Simulation summary

| compound | system | functional | remark | E$_{TS}$(covered) − E$_{TS}$(clean), both relative to the gas phase [eV] |
|---|---|---|---|---|
| the reaction Rh(MeCp)(chd)* → Rh(chd)* + (MeCp)* on Rh(111) precovered with 1.3 (MeCp) per nm² | 1.57 nm² cell, chd: 1,3-cyclohexadiene | optB88-vdW//rev-vdW-DF2 | the same calculation in rev-vdW-DF2 missed its lab check on clean surfaces' barriers; the clean surface's value is doubtful; the saddle is mainly another motion than the bond's breaking | 0.54 |
| elementary step (CH3)2NNH2* → CH3N(CH2)NH2* + H* on F-covered Mo(110) with 10.7 preadsorbed F atoms per nm² | in-plane cell area 1.12 nm² | RPBE//rev-vdW-DF2 | the layer has a lower arrangement that the search missed; the barrier may be too high, as the path starts above the reactants' lowest state; the layer rearranges into a higher form than its reference, and a lower one may exist | 0.10 |
| surface reaction HBr(a) → Br(a) + H(a) over Al-terminated Al$_{3}$Ta(110) precovered by Br at 7.2 per nm² | in-plane cell area 1.4 nm² | RPBE//rev-vdW-DF2 | the layer has a lower arrangement that the search missed; the surface itself rearranges; may include a further rebuilding of the surface; the saddle is mainly another motion than the bond's breaking | 0.81 |
| HCOOH(ads) → HCOO(ads) + H(ads) on Ru(10$\bar{1}$5) with 0.6 nm⁻² of preadsorbed para-cymene | 1.69 nm² cell, cymene: p-cymene | r²SCAN+rVV10//rev-vdW-DF2 | the same calculation in rev-vdW-DF2 missed its lab check on clean surfaces' barriers; the search may have missed a lower arrangement of the layer; the clean surface's value is doubtful; the clean surface's cell may differ in width | -0.07 |